According to BEEF-vdW + harmonic transition-state theory on rescaled rev-vdW-DF2 geometries and vibrations, outward carbon transport at the (100)-oriented palladium surface (1.6 C atoms/nm², from the most stable subsurface site within 2.15 Å of the surface to the most stable surface site) has a decimal logarithm of the rate constant k in reciprocal seconds at 200 °C of 4.1, a decimal logarithm of the rate constant k in reciprocal seconds at 300 °C of 5.7 and a decimal logarithm of the rate constant k in reciprocal seconds at 400 °C of 6.8.